compound & space group & method & states at the Fermi level [per eV per atom] \\
\hline
AlIr$_{2}$MgLa$_{2}$ & Ibam & r2SCAN meta-GGA & 0.62 \\